formula, system, theory, remark, net spin on all the Cl atoms [electrons], net spin on all the O atoms [electrons], net spin on all the Ta atoms [electrons], net spin on all the Zr atoms [electrons]
m-ZrO₂, "pair made of substitutional tantalum on the zirconium site and substitutional chlorine on the oxygen site, -1 charge state, spin-1/2, at the O site with 3 Zr neighbors at an average distance of 2.09 Å, near-C1 symmetry", DD-PBE0 on HSE06 geometries, this charge is never the stable one, 0.03, 0.23, 0.69, 0.05